DFT results

- Ga2TeS2 (I41md): r2SCAN+rVV10 ΔEf -0.69 eV per atom
- Zn2Ba2As3 (C2/m): r²SCAN ΔEf -0.96 eV per atom
- ZnZr2N (P63/mmc): r²SCAN ΔEf -1.07 eV per atom
- Rh3HoGe7 (R-3c): r2SCAN+rVV10 ΔEf -0.54 eV per atom
- GaZn2CuSe4 (I-4): r²SCAN ΔEf -0.71 eV per atom
- GaSc4Te (Pnma): r²SCAN ΔEf -0.73 eV per atom
- Al2ScB6 (P6/mmm): r²SCAN ΔEf -0.34 eV per atom
- Rb2Mg5Ga3 (I4/mmm): r²SCAN ΔEf -0.09 eV per atom
- Chevrel-phase YMo6S8 (R-3): r²SCAN ΔEf -1.06 eV per atom
- La2AlGe2 (C2/c): r2SCAN+rVV10 ΔEf -0.82 eV per atom
- Co2BaGe2 (I4/mmm): PBEsol ΔEf -0.43 eV per atom
- Bi4O5Cl2 (P21/c): r2SCAN+rVV10 ΔEf -1.37 eV per atom
- BaCuSiTe3 (Pc): r2SCAN+rVV10 ΔEf -0.79 eV per atom
- Sn6Mn6Mg (P6/mmm): r²SCAN ΔEf -0.05 eV per atom
- RaAl2O4 (P6322): r²SCAN ΔEf -3.29 eV per atom
- AuLa (Pnma): r²SCAN ΔEf -0.90 eV per atom
- Bi2InTaO7 (Imma): r²SCAN ΔEf -1.99 eV per atom
- Ir3NdB2 (P6/mmm): r²SCAN ΔEf -0.71 eV per atom
- HgAg2GeTe3Se (Cm): r2SCAN+rVV10 ΔEf -0.12 eV per atom
- bismuth tetratitanate (Bi2Ti4O11) (C2/c): r2SCANh ΔEf -2.77 eV per atom
- Bi3AgO6 (P2/m): r2SCANh ΔEf -0.90 eV per atom
- X2-Lu2SiO5 (C2/c): r²SCAN ΔEf -3.62 eV per atom
- ReAlGe (P4/nmm): r²SCAN ΔEf -0.21 eV per atom
- GaTaO4 (Pnc2): HSE06 ΔEf -2.50 eV per atom